Computed values

With HSE06, we obtain for Nb1 Ni7 in No. 187 a density of states within about 0.2 eV of the Fermi level of 0.436 states/eV per atom. With PBEsol, we obtain for Au3 Mn2 in No. 139 (biaxial ε∥ = +1%, (001) plane) a density of states within about 0.2 eV of the Fermi level of 0.437 states/eV per atom, a spin polarisation near the Fermi level of -26.59 %, a largest spin moment on one atom of 3.806 μB, an orbital moment of the most magnetic element of -0.008 μB, an energy relative to the unstrained cell of 1.592 meV/atom and a mean in-plane stress, positive in tension of 1.727 GPa. Calculations on Nb1 Se2 Te2 Zr1 in No. 12 with rVV10 yield a density of states within about 0.2 eV of the Fermi level of 0.534 states/eV per atom. Calculations on Fe5 Mn1 Pt4 in No. 123 with r²SCAN yield a density of states within about 0.2 eV of the Fermi level of 0.602 states/eV per atom, a spin polarisation near the Fermi level of -51.89 %, a shear modulus (Hill average) of 83.41 GPa, a Young's modulus (Hill average) of 218.1 GPa, an elastic constant C11 of 366.4 GPa and an elastic constant C12 of 77.10 GPa.